First-principles data

orthorhombic Hf-Rh-Pt compound Hf2RhPt (space group Cmcm, No. 63) | r²SCAN | real part ε1 of the complex permittivity for 633 nm light: 2.3 | ε2 at 633 nm: 20
orthorhombic Sc-Hf-Sn compound ScHf2Sn (space group Cmcm, No. 63) | r²SCAN | unscreened free-carrier plasma energy ħω_p: 2.06 eV | lowest of the three principal unscreened plasma energies: 1.02 eV | position of the lowest plasmon resonance: 15.57 eV | fraction of incident sunlight absorbed by an opaque specimen: 46 % | visible transmittance T_vis at a film thickness of 10 nm: 24 % | hyperbolic bandwidth: 0.00 eV
trigonal Ca3Au2As (calcium gold arsenide) (space group P-3m1, No. 164) | r²SCAN | ε2^inter(0.5 eV): 41 | ε2^inter(0.75 eV): 17 | ε2^inter(1 eV): 19 | ε2^inter(1.25 eV): 19 | ε2^inter(1.5 eV): 10 | ε2^inter(2 eV): 19
rhombohedral Gd2ZnFeO6 (gadolinium zinc iron oxide) (space group R-3, No. 148) | r²SCAN+U | volume magnetization μ0M: 1.85 T | degree of spin polarisation at the Fermi energy: 100 %
tetragonal Ca5Zn4Ge (calcium zinc germanide) (space group P4/mmm, No. 123) | r²SCAN | dNN(Ca–Ge): 3.13 Å | dNN(Ca–Zn): 3.14 Å
monoclinic CeCoC2 (cerium cobalt carbide) (space group Cc, No. 9) | r²SCAN | ρλ product along the least favorable axis: 64.6 ×10⁻¹⁶ Ω m²
tetragonal La2Pd4CuSb3 (lanthanum palladium copper antimonide) (space group P-4m2, No. 115) | r²SCAN | ρλ product along the least favorable axis: 63.2 ×10⁻¹⁶ Ω m²
orthorhombic La-Pd-Pt-Sn compound La2PdPtSn4 (space group Amm2, No. 38) | r²SCAN | real part ε1 of the complex permittivity for 633 nm light: 1.1 | ε2 at 633 nm: 17
tetragonal Y-Pt-Zn-Ga compound Y2Pt3ZnGa4 (space group P-4m2, No. 115) | r²SCAN | partial DOS of Y 4d states at EF per eV and Y atom: 0.86 | partial DOS of Pt 5d states at EF per eV and Pt atom: 0.31 | partial DOS of Zn 3d states at EF per eV and Zn atom: 0.016 | partial DOS of Ga 4s states at EF per eV and Ga atom: 0.039 | partial DOS of Ga 4p states at EF per eV and Ga atom: 0.51
Na2AgICl6 (space group P1) | HSE06 | calculated VBM–CBM gap: 1.80 eV
Mg4Cu2In5 (space group P2/m) | r²SCAN | K0: 54 GPa
rhombohedral La-Au-Ga compound LaAu3Ga7 (space group R-3c, No. 167) | r²SCAN | ρλ product along the least favorable axis: 65.0 ×10⁻¹⁶ Ω m²
tetragonal CeNi9Ge4 (cerium nickel germanide) (space group I4/mcm, No. 140) | r²SCAN | dNN(Ni–Ge): 2.36 Å | dNN(Ni–Ni): 2.39 Å | dNN(Ce–Ni): 3.22 Å
tetragonal Mg-Rh-Ag compound Mg6RhAg (space group I4/mmm, No. 139) | r²SCAN | bare plasma frequency ωpl: 5.86 eV | RMS Fermi velocity: 8.87 ×10⁵ m/s | ρ·λ: 13.3 ×10⁻¹⁶ Ω m² | min. plasma freq.: 4.15 eV | maximum plasma frequency: 6.54 eV | best-axis ρλ: 10.8 ×10⁻¹⁶ Ω m²
tetragonal Ca-Pd-In compound CaPdIn5 (space group P4/mmm, No. 123) | r²SCAN | N(EF): 0.35 per eV per atom
Rh3As2 (space group P-4m2) | r²SCAN | number of electrons in occupied 4d states per Rh atom: 8.3 | Rh 4d-band center vs. EF (occupied states): -2.41 eV | number of electrons in occupied 4s states per As atom: 1.5 | As 4s-band center vs. EF (occupied states): -12.10 eV | number of electrons in occupied 4p states per As atom: 3.3 | As 4p-band center vs. EF (occupied states): -4.61 eV
monoclinic Ti2VO2(PO4)2 (space group P21/c, No. 14) | HSE06 | calculated smallest direct band-gap energy Eg,dir: 1.80 eV
hexagonal La-Nb-Sn compound LaNb6Sn6 (space group P6/mmm, No. 191) | r²SCAN | partial DOS of La 5d states at EF per eV and La atom: 0.13 | partial DOS of La 4f states at EF per eV and La atom: 0.037 | partial DOS of Nb 4d states at EF per eV and Nb atom: 0.41 | partial DOS of Sn 5s states at EF per eV and Sn atom: 0.010 | partial DOS of Sn 5p states at EF per eV and Sn atom: 0.082
Cs2(NH3)H2 (space group Cm) | r²SCAN | me*: 1.20 m0
triclinic Ag4TeSe2 (space group P1, No. 1) | r²SCAN | electron density-of-states effective mass: 0.41 m0 | conduction-band effective DOS at room temperature: 6.6e+18 cm^-3 | CB1–CB2 separation: 0.24 eV | effective mass of holes: 0.94 m0 | valence-band density-of-states effective mass: 2.3 m0 | effective valence band density of states (300 K): 8.7e+19 cm^-3
tetragonal Nb-Fe-Pt compound NbFe2Pt (space group P4/mmm, No. 123) | r²SCAN | number of electrons in occupied 4d states per Nb atom: 4.3 | Nb 4d-band center vs. EF (occupied states): -3.38 eV | number of electrons in occupied 3d states per Fe atom: 6.8 | Fe 3d-band center vs. EF (occupied states): -2.54 eV | number of electrons in occupied 5d states per Pt atom: 8.9 | Pt 5d-band center vs. EF (occupied states): -4.57 eV
tetragonal Ti8N5 (titanium nitride) (space group P-4m2, No. 115) | r²SCAN (remark: metallic, and in good metals electrons carry most of the heat) | Pugh ratio (K/G): 2.10 | speed of sound (longitudinal): 8.47 km/s | transverse acoustic velocity: 4.57 km/s | average acoustic velocity: 5.10 km/s | characteristic Debye temperature Θ: 672 K | κ_min: 1.9 W m⁻¹ K⁻¹
Y4ZnIn3 (space group P4/mmm) | r²SCAN | dNN(Y–Zn): 3.08 Å | dNN(Y–In): 3.24 Å
CoGa2GeO6 (space group C2/c) | HSE06 | maximum absolute local magnetic moment on Co (atomic-sphere integration): 2.61 μB